Simulation summary

Compound, Space group, Method, Remark, Largest local moment [μ_B], Volume magnetization μ0M [T], Energy of the lowest non-ferromagnetic order relative to the ferromagnetic state [meV per magnetic atom]
Ba4Cu3O6(O2), "R3m, No. 160", r2SCAN+U, -, 0.52, 0.00, -137
Ag6Be3Sn2MoTe11Br, Cm, r2SCAN+rVV10, the magnetic order is undecided, 2.15, 0.05, -2